DFT results

formula; symmetry; case; theory; remark; result
Mo4TiTa; P-3m1; -; GAM; -; volume 16 Å3/atom
SnPbHgO2Cl2; Cm; -; MACE-MPA-0 (machine-learned potential); -; heat of formation -1.1 eV per atom
ZnBa4; I4/m; -; r2SCAN+SOC; -; volume 51 Å3/atom
NiNb; P21/m; on the lattice of NiHf; PBEsol+DMFT; -; calculated Eg 0.0 eV
HfW2NbSi4; Pm; -; DFT-LDA; -; calculated Eg 0.0 eV
OsCaBaO6; P3; -; DFT (PBEsol); -; K0 79 GPa
Ba3MgN2O; P4/mmm; -; GW (G₀W₀@HSE06); -; calculated lowest direct bandgap 1.099 eV
AlCu2Ag; P-6m2; -; DFT (PBEsol); -; K0 131 GPa
Mo2VS4; C2/m; -; r2SCAN meta-GGA; not the ground state; "density of states N(E) averaged over approximately EF ± 0.4 eV 0.380 states/eV per atom; spin polarization around the Fermi energy 28.32 %; max. atomic spin moment ms 2.196 Bohr magnetons"
PdLaAsF; P4/nmm; -; DFT (PBEsol); -; K0 106 GPa
HgNaCsS2; I-4m2; -; DFT (PBEsol); -; "hole effective mass mh* harmonically averaged over directions 0.456 m_e; GH 12.87 GPa; isotropic Young's modulus in the Voigt–Reuss–Hill (VRH) scheme 32.74 GPa; stiffness matrix element C11 54.64 GPa; stiffness matrix element C12 12.79 GPa"
Nb2Si; I4/mcm; with the lattice vectors of Mo2Si; r2SCAN meta-GGA; -; "density of states N(E) averaged over approximately EF ± 0.2 eV 0.621 states/eV per atom; polarization-averaged intraband plasma energy 3.943 eV; basal-plane Drude plasma energy ħω_p 3.358 eV; c-axis Drude plasma frequency 4.908 eV; directionally averaged resistivity–mean free path product 13.88 10⁻¹⁶ Ω m²; in-plane ρλ product 17.61 10⁻¹⁶ Ω m²"
W10AlNb; P-1; -; PET-MAD-S 1.6 (machine-learned potential); -; lowest zone-center optical phonon frequency (negative if imaginary) 123.0 cm⁻¹
CoNbSi; F-43m; -; HSE06 hybrid DFT; -; volume 14 Å3/atom
Mg2AuIn; P4/mmm; -; HSE06 hybrid DFT; doubtful: it includes the strain energy of another functional's geometry; heat of formation -0.3 eV per atom
ordered W2CSi0.5Ge0.5; P-6m2; -; DFT (PBEsol); without LO-TO splitting; highest Γ-point phonon frequency 637 cm⁻¹
CaYSeS; R3m; -; DFT (PBEsol); -; volume 22 Å3/atom
As4SiS8; F-43m; at 2 GPa; r2SCAN meta-GGA; -; "unit cell dimension a 10.35 Å; theoretical density 3.497 g/cm3; mean distance to the closest neighbouring atom 2.301 Å; minimum first-shell coordination distance d_min of S 2.122 Å; maximum distance from S to its first-shell neighbors 2.414 Å; change in cell volume -3.990 %"
MgLaYAl; F-43m; -; r2SCAN meta-GGA; -; K0 49 GPa
SnInCu; P42/mmc; -; DFT (PBEsol); -; K0 72 GPa
CuCsC2; P42/mmc; -; r2SCAN meta-GGA; doubtful: two programs disagree under PBEsol; lowest zone-center optical phonon frequency (negative if imaginary) 29.25 cm⁻¹
ordered Ga0.4Al0.6P0.6As0.4; Imm2; at 3 gigapascals; r2SCAN meta-GGA; -; "lowest zone-center optical phonon frequency (negative if imaginary) 83.03 cm⁻¹; mean electronic dielectric constant ε∞ 8.437; polarization-averaged long-wavelength refractive index 2.905"
BaMgSbH; P3m1; -; mBEEF; -; calculated Eg 2.1 eV
Sr2SCl2; R-3m; -; DFT-LDA; -; calculated lowest direct bandgap 3.916 eV
YZn2Al; Amm2; -; DFT (PBEsol); without LO-TO splitting; highest Γ-point phonon frequency 363 cm⁻¹
Sn3AgSr; I4mm; -; DFT (PBEsol); -; bulk resistivity at room temperature 29 uOhm cm
MgCd2ZnTe4; R3m; -; DFT (PBEsol); -; "hole effective mass mh* harmonically averaged over directions 0.211 m_e; GH 14.77 GPa; isotropic Young's modulus in the Voigt–Reuss–Hill (VRH) scheme 39.61 GPa; stiffness matrix element C11 64.25 GPa; stiffness matrix element C12 30.93 GPa"
ZrTiGe; I4/mmm; -; HSE06 hybrid DFT; -; density of states N(E) averaged over approximately EF ± 0.2 eV 0.515 states/eV per atom
AlCuNiZr; P63mc; -; HISS; -; volume 15 Å3/atom
Al2InNSb2; Imm2; -; r2SCAN meta-GGA; -; "theoretical density 5.040 g/cm3; mean distance to the closest neighbouring atom 2.206 Å; unit cell dimension a 4.135 Å; unit cell dimension b 12.12 Å; unit-cell parameter c 5.604 Å; ⟨dNN⟩ (Sb site, 4-fold coordination) 2.702 Å"
RuTi2Zr2; R-3m; -; DFT (PBEsol); -; heat of formation -0.3 eV per atom
In2HfBr2I4; C2/m; -; DFT (PBEsol); -; volume 36 Å3/atom